## AgCaS3Y in P21/m, (100) surface, t_film = 21.9 Å
LDA results
valence band maximum below the vacuum level: 5.63 eV

## Br4CaLi2 in C2/m, (110) surface, t_film = 8.1 Å
LAK results
valence band maximum below the vacuum level: 7.37 eV

## La2SbTe3 in P4/nmm, (100) surface, 8.8 Å film
GGA-PBEsol results
valence band maximum below the vacuum level: 4.56 eV

## Ag2CdS4Si in I-42m, (100) surface, t_film = 8.3 Å
SCAN+rVV10 results
valence band maximum below the vacuum level: 6.02 eV

## BrCsF2Sn in Cm, (010) surface, t_film = 7.1 Å
HSE results
valence band maximum below the vacuum level: 6.21 eV

## SrAuAs in P-6m2, (11-20) surface, 4.4 Å film
r²SCAN results
valence band maximum below the vacuum level: 3.55 eV

## LiInSe2 (lithium indium diselenide) in R-3m, (10-10) surface, t_film = 5.6 Å
HSE results
valence band maximum below the vacuum level: 5.26 eV

## Al2GeS in I-42d, (110) surface, 3.9 Å film
WC results
valence band maximum below the vacuum level: 5.18 eV

## Cl6CrRbV, film, in (11-20) orientation,, roughly 9 Å in thickness, outermost Cl sites occupied by F
HSE results
remark: doubtful: the cells may differ in a second way, such as a distortion that only some of them made, so their differences needn't come from the stated change
valence band maximum below the vacuum level: 4.88 eV

## Cd2P3I in C2/c, (010) surface, 4.6 Å film
HSE results
valence band maximum below the vacuum level: 4.66 eV

## Al3AsSb2 in I-4m2, (100) surface, t_film = 6.4 Å
HISS results
valence band maximum below the vacuum level: 5.55 eV

## AlInS3 in Cmc21, atomically thin sheet, 2-layer
r²SCAN+rVV10 results
valence band maximum below the vacuum level: 7.16 eV

## Mg2Nb2O7 in C2/m, (010) surface, t_film = 8.7 Å
optPBE-vdW results
valence band maximum below the vacuum level: 7.27 eV

## AlCl3 in R-3, sheet, 1 layer
rev-vdW-DF2 results
valence band maximum below the vacuum level: 8.06 eV

## Sb2Zn in P21/c, (001) surface, t_film = 8.6 Å
GGA-PBEsol results
valence band maximum below the vacuum level: 4.46 eV

## H6IrK2Na in Fm-3m, (110) surface, t_film = 8.5 Å
r²SCAN+SOC results
valence band maximum below the vacuum level: 4.02 eV